Computed values

Al₂GaNiPd₂Hf₃ [Amm2], (010)-oriented surface, film thickness 12.2 Å
functional: HSE
computed E_g: 0.0 eV

BeCsCl₃ [C2/m], (110)-oriented surface, film thickness 7.0 Å
functional: r²SCAN
γ_surf: 0.1 J m⁻²

LiSn3BiTe5 [R3m]
functional: HSE
a: 4.436 Å
unit-cell edge length c: 55.40 Å
density: 6.386 g cm⁻³
average nearest-neighbor distance: 3.067 Å
separation of the closest pair of atoms: 3.038 Å

BiAg₃Au₄ [Pmma], neutral Au-on-Ag antisite (site 1 of 3), 32 atoms/cell
functional: r²SCAN
average outward displacement of the defect's nearest neighbors: 0.007 Å
greatest distance moved by any host atom: 0.039 Å

tetragonal HfSrO₃ [I4/mcm], substitutional Y on the Hf site, substituted fraction x = 1/6
functional: r²SCAN
remark: doubtful: the cell's symmetry or starting geometry may have kept it from a lower structure
energy of substitution: 3.6 eV

ScNi2 [Fd-3m]
functional: HSE
DOS near E_F (about ±0.4 eV): 0.516 states/eV per atom

Zr2O [P-3m1], (11-20) surface, 8.2 Å film
functional: GGA-PBEsol
computed E_g: 0.0 eV

Co₂Mn [Cmcm], (010)-oriented surface, film thickness 19.0 Å
functional: mBEEF
remark: doubtful
magnetic moment per atom: 2.2 μB per atom

SnMnNa₂Br₆ [R3]
functional: MS1
max. atomic spin moment m_s: 4.535 μ_B

Zn₃Cd₃S₄Te₂ [Cm], neutral Te-on-Zn antisite (site 1 of 3), 36-atom cell, μ_i = μ_i(pure element)
functional: HSE
ΔE_f: 2.8 eV

AuPtCa₂ [P4/mmm], substitutional In on the Au site, substituted fraction x = 1/8
functional: r²SCAN
energy of substitution: 0.8 eV

FeNi₃ [P6₃/mmc], substitutional Al on the Fe site, substituted fraction x = 1/6
functional: r²SCAN
energy of substitution: -1.0 eV